DFT (PBEsol) predicts that Ni3Cu7(010) surface [C2/m] (t_film = 3.5 Å) has a γ_surf of 2.1 J/m^2.
DFT-LDA predicts that FeCoNiAl [F-43m] has a density of electronic states g(E) within roughly 0.4 eV on either side of the Fermi level of 1.047 states/eV per atom, a spin polarization near the Fermi level of -57.92 % and a maximum spin magnetic moment on a single atom of 2.548 μB.